Simulation summary

According to r2SCAN+rVV10, orthorhombic Pbcn HfO2 (coherent with the (001) plane of the polar phase at 0% biaxial strain, in its own most stable orientation) has an effective coordination number of Hf of 5.9, a mean bond length of Hf of 2.092 Å, an effective coordination number of O of 2.9 and a mean bond length of O of 2.092 Å.

According to r2SCAN+rVV10, antipolar orthorhombic (Pbca) Hf0.5Zr0.5O2 (clamped to the polar phase's (111) plane at +3% biaxial strain, in its own lowest orientation, one quasi-random Hf16Zr16O64 cell) has an effective coordination number of Hf of 6.8, a mean bond length of Hf of 2.156 Å, an effective coordination number of Zr of 6.8, a mean bond length of Zr of 2.168 Å, an effective coordination number of O of 3.4 and a mean bond length of O of 2.161 Å.